When Mn_Hf in monoclinic hafnium oxide (charge -2, spin 5/2, about C1 symmetry, nucleus: O with 3 Hf at 2.10 to 2.19 Å and 1 Mn at 2.22 Å, 2.22 Å from the atom with the most spin, mean of 2 alike) is calculated with DD-PBE0 on HSE06 geometries, the a_iso(¹⁷O) is -6.19 MHz, the electron–nuclear dipolar coupling constant T for ¹⁷O (A∥ = A_iso + 2T) is -0.97 MHz, the nuclear quadrupole coupling constant of ¹⁷O is -0.64 MHz and the Voronoi spin population of the atom is 0.037 electrons.
We ran DD-PBE0 on HSE06 geometries on B on Si's site next to P on Si's site in α-quartz SiO2 (P3221) (charge +1, spin 1/2, about C1 symmetry, nucleus: O with 2 Si at 1.61 to 1.62 Å, 4.47 Å from the atom with the most spin) and found that its a_iso(¹⁷O) is -4.96 MHz, its electron–nuclear dipolar coupling constant T for ¹⁷O (A∥ = A_iso + 2T) is -3.04 MHz, its nuclear quadrupole coupling constant of ¹⁷O is -5.58 MHz and its Voronoi spin population of the atom is 0.015 electrons.
We ran r2SCAN on HSE06 geometries on Si on Ga's site next to a vacancy of In in InGaZnO4 (P2/m) (Ga and Zn ordered in rows, charge -1, spin 1/2, on the In site with 6 O at a mean 2.19 Å, about C1 symmetry, nucleus: O with 1 Zn at 2.02 Å and 2 In at 2.24 Å, with the most spin) (remark: in a test radical the isotropic part was over 25% off the all-electron value) and found that its a_iso(¹⁷O) is -93.6 MHz and its electron–nuclear dipolar coupling constant T for ¹⁷O (A∥ = A_iso + 2T) is -117 MHz.
We ran DFT-HSE06 on N on O's site next to N on O's site in beta-Ga2O3 (C2/m) (charge -1, spin 1/2, on the O site with 3 Ga at a mean 1.87 Å and the O site with 3 Ga at a mean 1.87 Å, about C2h symmetry, nucleus: O with 4 Ga at 1.88 to 2.15 Å, 2.88 Å from the atom with the most spin, mean of 4 alike) (remark: this charge is never the stable one) and found that its a_iso(¹⁷O) is 4.56 MHz, its electron–nuclear dipolar coupling constant T for ¹⁷O (A∥ = A_iso + 2T) is -0.19 MHz, its Voronoi spin population of the atom is -0.003 electrons and its site-projected net spin of p character (PAW sphere) is -0.002 electrons.
When the V_Hf-V_O associate in ordered Hf0.5Zr0.5O2 (Pc) (polar orthorhombic phase, Hf and Zr in alternate (001) planes, charge -1, spin 1/2, on the O site with 2 Hf and 1 Zr at a mean 2.11 Å, about C1 symmetry, nucleus: O with 2 Zr at 2.10 Å, 1 O at 2.22 Å and 1 Hf at 2.70 Å, with the most spin) is calculated with PBEsol on HSE06 geometries (remark: this charge is never the stable one), the a_iso(¹⁷O) is -23.1 MHz, the electron–nuclear dipolar coupling constant T for ¹⁷O (A∥ = A_iso + 2T) is -84.8 MHz, the nuclear quadrupole coupling constant of ¹⁷O is -8.22 MHz and the Voronoi spin population of the atom is 0.558 electrons.
When V_O in theta-alumina (C2/m) (charge +1, spin 1/2, on the O site with 3 Al at a mean 1.83 Å, about Cs symmetry, nucleus: O with 3 Al at 1.75 to 1.89 Å, 3.18 Å from the atom with the most spin, mean of 2 alike) is calculated with r2SCAN on HSE06 geometries (remark: this charge is never the stable one; in a test radical the isotropic part was over 25% off the all-electron value), the a_iso(¹⁷O) is -11.8 MHz and the electron–nuclear dipolar coupling constant T for ¹⁷O (A∥ = A_iso + 2T) is -2.71 MHz.
When the N_O-H_i associate in monoclinic zirconia (P21/c) (charge +1, spin 1/2, on the O site with 3 Zr at a mean 2.09 Å, about C1 symmetry, nucleus: O with 4 Zr at 2.17 to 2.32 Å and 1 H at 2.31 Å, 2.79 Å from the atom with the most spin) is calculated with PBEsol on HSE06 geometries (remark: this charge is never the stable one), the a_iso(¹⁷O) is -1.90 MHz, the electron–nuclear dipolar coupling constant T for ¹⁷O (A∥ = A_iso + 2T) is -2.24 MHz, the nuclear quadrupole coupling constant of ¹⁷O is -0.65 MHz and the Voronoi spin population of the atom is 0.012 electrons.
We ran DFT-HSE06 on the N_O-N_O associate in cubic indium oxide (charge +3, spin 1/2, about C1 symmetry, nucleus: O with 4 In at 2.12 to 2.23 Å, 2.82 Å from the atom with the most spin) and found that its a_iso(¹⁷O) is -0.43 MHz, its electron–nuclear dipolar coupling constant T for ¹⁷O (A∥ = A_iso + 2T) is -4.02 MHz, its nuclear quadrupole coupling constant of ¹⁷O is -1.76 MHz, its EFG asymmetry parameter η is 0.76, its Voronoi spin population of the atom is 0.022 electrons and its site-projected net spin of p character (PAW sphere) is 0.018 electrons.
When B_Ge in alpha-quartz germanium dioxide (charge +1, spin 1, about C1 symmetry, nucleus: O with 1 B at 1.38 Å and 1 Ge at 1.76 Å, 2.38 Å from the atom with the most spin) is calculated with DD-PBE0 on HSE06 geometries (remark: a lower, rearranged state exists), the a_iso(¹⁷O) is -5.23 MHz, the electron–nuclear dipolar coupling constant T for ¹⁷O (A∥ = A_iso + 2T) is 2.30 MHz, the nuclear quadrupole coupling constant of ¹⁷O is -7.47 MHz and the Voronoi spin population of the atom is 0.052 electrons.